Simulation summary

C<sub>2</sub>N<sub>2</sub>S in Pbca, no. 61
functional: rVV10
reciprocal of the direction-averaged inverse hole effective mass: 2.606 m_0

ordered ZnS<sub>0.5</sub>Se<sub>0.25</sub>Te<sub>0.25</sub> in Aem2, no. 39
functional: AK13
remark: doubtful
reciprocal of the direction-averaged inverse hole effective mass: 0.555 m_0

CdZn<sub>5</sub>SSe<sub>5</sub> in P3m1, no. 156, -2.4% uniaxial deformation along [11-20]
functional: DFT (PBEsol)
reciprocal of the direction-averaged inverse hole effective mass: 0.269 m_0
strain energy: 3.198 meV/atom
stress along the uniaxial loading direction (positive for tension): -1.786 GPa

NaLi<sub>2</sub>MoF<sub>6</sub> in R-3, no. 148
functional: WC
reciprocal of the direction-averaged inverse hole effective mass: 8.751 m_0

B8N2AsP3Sb2 in C2
functional: DFT (LDA)
remark: doubtful
reciprocal of the direction-averaged inverse hole effective mass: 0.455 m_0

CsScH₂P₂O₈ in P2₁/c
functional: AM05
remark: doubtful
reciprocal of the direction-averaged inverse hole effective mass: 2.792 m_0

Sr4ZnCdSi4O2S12 in P-4, +3% uniaxial strain along [100]
functional: r²SCAN+D3(BJ)-ATM
reciprocal of the direction-averaged inverse hole effective mass: 1.372 m_0
strain energy: 4.172 meV/atom
stress along the uniaxial loading direction (positive for tension): 1.982 GPa

Na2MgTiS4 in I-42m
functional: DFT (r2SCAN)
reciprocal of the direction-averaged inverse hole effective mass: 0.928 m_0
shear modulus (VRH average): 10.39 GPa
modulus of elasticity (Hill average): 28.30 GPa
second-order elastic constant C<sub>11</sub>: 43.97 GPa
second-order elastic constant C<sub>12</sub>: 28.93 GPa

C<sub>12</sub>H<sub>10</sub>Cl<sub>2</sub>CdN<sub>2</sub>O<sub>4</sub> in P-1, no. 2
functional: r²SCAN+D3(BJ)
remark: doubtful
reciprocal of the direction-averaged inverse hole effective mass: 1.804 m_0

Lu3InO6 in R-3
functional: DFT (r2SCAN)
remark: doubtful
reciprocal of the direction-averaged inverse hole effective mass: 2.668 m_0

SrLi2SiTe4 in I222
functional: DFT (r2SCAN)
reciprocal of the direction-averaged inverse hole effective mass: 0.482 m_0

Ca<sub>3</sub>V<sub>2</sub>O<sub>8</sub> in C2/m, no. 12, -1.5% uniaxial deformation along [010]
functional: DFT (PBEsol)
reciprocal of the direction-averaged inverse hole effective mass: 2.281 m_0
strain energy: 1.080 meV/atom
stress along the uniaxial loading direction (positive for tension): -1.728 GPa

MgZnS2 in Pmc21, -3.6% uniaxial strain along [010], other dimensions held
functional: TASK
reciprocal of the direction-averaged inverse hole effective mass: 0.764 m_0

PbBiPO<sub>6</sub> in P312, no. 149
functional: LMBJ
reciprocal of the direction-averaged inverse hole effective mass: 0.781 m_0

C16H12N8S2 in P-1
functional: r²SCAN+D3(BJ)
remark: doubtful
reciprocal of the direction-averaged inverse hole effective mass: 3.625 m_0

Na<sub>5</sub>H<sub>4</sub>F in R-3m, no. 166, -0.5% isotropic strain within the (0001) plane
functional: mBJ
reciprocal of the direction-averaged inverse hole effective mass: 4.591 m_0

stannite-type CuMn<sub>2</sub>InSe<sub>4</sub>, -0.5% uniaxial deformation along [110]
functional: DFT (r2SCAN)
remark: doubtful
reciprocal of the direction-averaged inverse hole effective mass: 1.258 m_0

ordered CdPbS<sub>0.5</sub>SeTe<sub>0.5</sub> in Amm2, no. 38
functional: vdW-DF-C09
reciprocal of the direction-averaged inverse hole effective mass: 0.574 m_0

CuIn<sub>4</sub>AlTe<sub>8</sub> in P-42m, no. 111
functional: PBEsol+D3
reciprocal of the direction-averaged inverse hole effective mass: 0.168 m_0

tetragonal CHN in I4mm, no. 107, pressurized to 4 GPa
functional: r²SCAN+D3(BJ)
remark: doubtful
reciprocal of the direction-averaged inverse hole effective mass: 1.927 m_0

Ba2LaTaO6 in R-3, +0.75% uniaxial strain along [1-100]
functional: DFT (r2SCAN)
remark: doubtful
reciprocal of the direction-averaged inverse hole effective mass: 1.661 m_0

InGaZnO<sub>4</sub> in R3m, no. 160, +1.5% isotropic strain within the (11-20) plane
functional: BLYP
reciprocal of the direction-averaged inverse hole effective mass: 0.903 m_0
strain energy: 3.870 meV/atom
⟨σ<sub>∥</sub>⟩ (tension positive): 3.353 GPa

urea phase IV (CH<sub>4</sub>N<sub>2</sub>O), pressurized to 1 GPa
functional: TASK
reciprocal of the direction-averaged inverse hole effective mass: 3.999 m_0

SrLaLiSTe<sub>2</sub> in Cmcm, no. 63
functional: DFT (r2SCAN)
reciprocal of the direction-averaged inverse hole effective mass: 0.464 m_0

Mg<sub>4</sub>SnSe<sub>5</sub> in R-3m, no. 166, strained +1.12% in shear between [0001] and [11-20]
functional: DFT (r2SCAN)
reciprocal of the direction-averaged inverse hole effective mass: 0.663 m_0
strain energy: 0.368 meV/atom
shear stress component: 0.480 GPa

C<sub>13</sub>H<sub>10</sub>P<sub>4</sub>O<sub>5</sub> in C2, no. 5
functional: r²SCAN+D4
remark: doubtful: the cell isn't fully relaxed
reciprocal of the direction-averaged inverse hole effective mass: 2.781 m_0

C<sub>3</sub>H<sub>3</sub>N<sub>7</sub>O<sub>3</sub> in P-1, no. 2, -1.6% isotropic strain within the (100) plane
functional: rVV10
remark: doubtful
reciprocal of the direction-averaged inverse hole effective mass: 3.511 m_0

ordered In<sub>0.6</sub>Al<sub>0.4</sub>P<sub>0.6</sub>Sb<sub>0.4</sub> in Imm2, no. 44, -0.5% uniaxial deformation along [100]
functional: DFT (r2SCAN)
reciprocal of the direction-averaged inverse hole effective mass: 0.200 m_0
strain energy: 0.200 meV/atom
stress along the uniaxial loading direction (positive for tension): -0.471 GPa

ordered W<sub>0.75</sub>Mo<sub>0.25</sub>SeTe in Cm, no. 8, -1% uniaxial deformation along [100]
functional: r²SCAN+D3(BJ)
reciprocal of the direction-averaged inverse hole effective mass: 1.105 m_0
strain energy: 0.399 meV/atom
stress along the uniaxial loading direction (positive for tension): -0.476 GPa

C<sub>12</sub>H<sub>12</sub>Cl<sub>4</sub>N<sub>2</sub>Ni in P-1, no. 2, constrained to the C<sub>12</sub>H<sub>12</sub>Cl<sub>4</sub>N<sub>2</sub>Pd lattice
functional: rev-vdW-DF2
remark: doubtful
reciprocal of the direction-averaged inverse hole effective mass: 3.808 m_0

Ba<sub>2</sub>SiTeSe<sub>3</sub> in P2<sub>1</sub>/m, no. 11
functional: DFT (r2SCAN)
remark: doubtful
reciprocal of the direction-averaged inverse hole effective mass: 0.760 m_0

CsK3S2 in Fmmm
functional: DFT (PBEsol)
remark: doubtful
reciprocal of the direction-averaged inverse hole effective mass: 3.056 m_0